Computed values

1. amorphous phase of GeO2, one HF molecule, at one cell's lowest site, centred 2.43 Å from the nearest atom of the undisturbed glass, closest contact H to O 1.50 Å, at rest: r²SCAN+rVV10 (remark: a learned potential made the glass) QTAIM charge of the molecule -0.06 e, length of the intramolecular bond (r_intra) 0.985 Å, maximum atomic displacement of the glass 0.36 Å, glass strain energy 0.20 eV
2. Mg5 cluster adsorbed on clean MgO(100), lowest form found, unreacted with the surface: rev-vdW-DF2 (remark: the same calculation in r2SCAN+rVV10 missed its lab check; a larger cell may hold a lower, longer shape) cluster binding energy per atom vs. separated adatoms on the surface (positive = bound) 0.19 eV, detachment energy of one atom to an isolated adatom 0.27 eV, formation energy per metal atom (reference: bulk metal) 0.82 eV, energy released per atom on forming the adsorbed cluster from free gas-phase atoms (positive if exothermic) 0.55 eV, E_3 + E_2 − EN (adsorbed clusters, N the total number of atoms) 0.72 eV
3. reaction Rh(C2H4)2(Cp)* → Rh(C2H4)(Cp)* + C2H4* on Rh(111) precovered with 7.6 CO per nm², 1.57 nm² cell: RPBE//rev-vdW-DF2 (remark: the reactant is unbound in this method, so this means little) ETS − EIS, with the adsorbed reactant as initial state 2.70 eV
4. CH2CCHC/Ir(100) adsorption system: rev-vdW-DF2 shortest C-Ir distance (adsorbate C, surface Ir) 1.97 Å, maximum C–C bond distance in the adsorbate 1.48 Å, longest C-H bond length in the adsorbate 1.11 Å
5. a-Ga-Zn-O (cation ratio Ga:Zn = 1:1), O atom (bonded to 2 Ga and 1 Zn at 1.83 to 2.05 Å) (the higher in coupling of 2 such), defect-free, quenched sample 5: LAK on r²SCAN geometries (remark: such values missed their lab check; a learned potential made the glass) ¹⁷O quadrupole coupling C_Q (eQV_zz/h) 6.04 MHz
6. monoclinic HfO2, Nb-O pair (Nb_Hf–O_i), charge 0, spin 1/2, about C1 symmetry, nucleus: O with 1 O at 2.03 Å and 3 Hf at 2.08 to 2.20 Å, 2.03 Å from the atom with the most spin: PBEsol on HSE06 geometries (remark: this charge is never the stable one) ¹⁷O isotropic hyperfine coupling constant -33.8 MHz, anisotropic part b of the ¹⁷O hyperfine interaction (A∥ = a_iso + 2b) -62.0 MHz, electric quadrupole interaction constant eQV_zz/h of O-17 -3.88 MHz, N↑ − N↓ in the atom's Voronoi cell 0.383 electrons
7. a-In-Zn-O (cation ratio In:Zn = 5:1), O atom (of those within 4 Å) whose 1s level changes most at an O vacancy (charge 0): r²SCAN with half a core hole (remark: such values missed their lab check; a learned potential made the glass; most sites may ionize in a larger cell; some sites aren't minima in HSE06; some sites include a lasting rearrangement of the glass) chemical shift of the O K absorption edge onset relative to the same atom with no defect (top of the range over 21 sites) -0.07 eV, standard deviation (1σ) of the O K-edge absorption onset shift over 21 sites 0.19 eV, mean change in the oxygen K-edge X-ray absorption onset energy of the same atom on introducing the defect (3 sites coordinated to 2 In and 2 Zn) -0.22 eV, per-atom defect-induced shift of the O K-edge onset, averaged over the 4 O sites coordinated by 3 In -0.36 eV, mean change in the oxygen K-edge X-ray absorption onset energy of the same atom on introducing the defect (8 sites coordinated to 3 In and 1 Zn) -0.29 eV, per-atom defect-induced shift of the O K-edge onset, averaged over the 4 O sites coordinated by 4 In -0.47 eV
8. amorphous multicomponent oxide with In, Ga and Zn cations in a mole ratio of 1:1:2, O atom (neighbours Ga at 1.82 Å (which has 4 O), Zn at 1.93 Å (4 O), Ga at 1.93 Å (4 O); 2.91 Å from the defect) at an O vacancy (charge 0; the missing O was bonded to 2 In and 1 Ga; nearest metals Ga at 1.5 Å, In at 1.7 Å, In at 2.2 Å, Ga at 3.3 Å and Ga at 3.5 Å), 1 eV broadening, energy scale calibrated to ZnO's measured peak: LAK with a full core hole on r²SCAN geometries (remark: such values missed their lab check; a learned potential made the glass) photon energy at which the O K-edge absorption cross section first reaches 0.25 Mb 532.05 eV, spectral centroid Ec of the oxygen K-edge absorption in the range 528 to 548 eV 538.78 eV, O K-edge XAS peak position (1st of 2 peaks) 535.9 eV, O K-edge absorption peak energy (2nd of 2 peaks) 541.9 eV